Computed values

When the chromium–silver neutral-atom pair in isolation (for the lowest-energy unrestricted determinant found) is calculated with scalar-relativistic r2SCAN, the ⟨S²⟩ value at R = 0.6 Å is 0.78, the ⟨S²⟩ value at R = 0.7 Å is 3.78, the ⟨S²⟩ value at R = 0.8 Å is 3.79, the ⟨S²⟩ value at R = 0.9 Å is 3.80, the ⟨S²⟩ value at R = 1 Å is 3.80 and the ⟨S²⟩ value at R = 1.1 Å is 3.80.
We ran scalar-relativistic r2SCAN on the titanium–tellurium neutral-atom pair in isolation (for the lowest-energy unrestricted determinant found) and found that its ⟨S²⟩ value at R = 0.25 Å is 2.02, its ⟨S²⟩ value at R = 0.3 Å is 2.01, its ⟨S²⟩ value at R = 0.35 Å is 0.03, its ⟨S²⟩ value at R = 0.4 Å is 0.67, its ⟨S²⟩ value at R = 0.45 Å is 2.01 and its ⟨S²⟩ value at R = 0.5 Å is 0.00.